DFT results

formula, system, theory, remark, binding energy (positive if bound) relative to 3 free H atoms (charge +2 before and after) [eV], binding energy (positive if bound) relative to 3 free H atoms (charge +1 before and after) [eV], binding energy (positive if bound) relative to 3 free H atoms (Fermi level at the VBM of GaN) [eV], binding energy (positive if bound) relative to 3 free H atoms (Fermi level at mid-gap of GaN) [eV]
a Ga vacancy with added 3 H near the interface of Al2O3 on GaN(0001), "3.4 Å into the GaN from interface 1, the Ga face, (0001), of GaN against Al2O3", r2SCAN, one site in one model; the defect moves or rebonds away from this site; includes a wider rearrangement of the stack; not checked against measurements, 11.02, 13.62, 10.42, 13.67